Simulation summary

The (101) surface of TaFeGe (space group Pnma, no. 62) (terminated by TaGe over Ta) was studied in r2SCAN, where its outer atoms move out from slab middle (Ta) equals -0.44 Å and its outer atoms move out from slab middle (Ge) equals 0.28 Å.